HSE06 hybrid DFT run on wurtzite AlN [P6₃mc], hydrogen interstitial next to a carbon substitutional on nitrogen, charge -1, spin 1/2, about Cs symmetry, nucleus: Al with 4 N at 1.90 to 1.93 Å and 1 H at 2.10 Å, 2.1 Å from the atom with the most spin, mean of 2 alike (remark: this charge is never the stable one; the isotropic part lacks core polarization) finished: isotropic ²⁷Al hyperfine coupling a = -12.1 MHz, axial ²⁷Al hyperfine coupling b (A∥ = a + 2b) = 3.38 MHz